DFT results

[GGA-PBEsol] Sc2Zr3S7 (space group P-1): net magnetic moment = 0.00 μB per atom